{"compound": "cubic PbTiO3", "space_group": "Pm-3m", "method": "DFT-r2SCAN", "E(VB) − E(VB−1) [eV]": 1.01}
{"compound": "K2SiO2S", "space_group": "P-1", "method": "DFT-r2SCAN", "E(VB) − E(VB−1) [eV]": 0.28}
{"compound": "RbLi2InCl6", "space_group": "R-3", "method": "r2SCAN+rVV10", "E(VB) − E(VB−1) [eV]": 0.00}
{"compound": "K2RhO2F", "space_group": "No. 164", "method": "DFT-r2SCAN", "E(VB) − E(VB−1) [eV]": 0.87}
{"compound": "Ba2BiTaS6", "space_group": "No. 12", "method": "r2SCAN+rVV10", "E(VB) − E(VB−1) [eV]": 0.16}
{"compound": "Li4Sn3S8", "space_group": "R-3m", "method": "DFT-r2SCAN", "E(VB) − E(VB−1) [eV]": 0.00}
{"compound": "Tl2USe2S2", "space_group": "No. 71", "method": "r2SCAN+rVV10", "E(VB) − E(VB−1) [eV]": 0.65}
{"compound": "ThB4O8", "space_group": "No. 15", "method": "DFT-r2SCAN", "E(VB) − E(VB−1) [eV]": 0.07}